First-principles data

- Ba7GaBi2O2 (space group I4/mmm): TASK density of states within about 0.4 eV of the Fermi level 0.440 states/eV per atom
- NaTaF$_{6}$ (sodium hexafluorotantalate) (space group P4$_{2}$/mcm), +6.75% shear strain between [001] and [110]: PBEsol (remark: doubtful) electron effective mass 6.70 electron masses
- Sc3Zr2N4 (space group R-3m): r2SCAN volume 13.2 Å³ per atom
- Pd$_{4}$Co$_{4}$Mn (space group I4/mmm), on the lattice of MnCo4Ni4: MACE-MPA-0 (machine-learned potential) shear modulus (Hill average) 149.3 GPa, Young's modulus (Hill average) 401.8 GPa, elastic constant C11 691.5 GPa, elastic constant C12 260.8 GPa, elastic constant C13 365.1 GPa, elastic constant C33 538.7 GPa